## the reaction Al(N(CH3)2)2Cl* → Al(N(CH3)2)2* + Cl* on Al/Cu-terminated η2-CuAl(001) (axes b < c < a)
rev-vdW-DF2 results
TS Al···Cl distance (bond cleavage): 2.95 angstrom
rigid-slab imaginary frequency at the first-order saddle point, given as a positive number: 83 1/cm
total net Bader charge of the adsorbed species in the TS geometry: -0.64 e
ΔE_ZPE‡ for the forward reaction: -0.04 eV

## the reaction AlClF2* → AlF2* + Cl* on Al-terminated D023-ZrAl3(110)
rev-vdW-DF2 results
TS Al···Cl distance (bond cleavage): 2.98 angstrom
rigid-slab imaginary frequency at the first-order saddle point, given as a positive number: 86 1/cm
total net Bader charge of the adsorbed species in the TS geometry: -1.40 e
ΔE_ZPE‡ for the forward reaction: -0.02 eV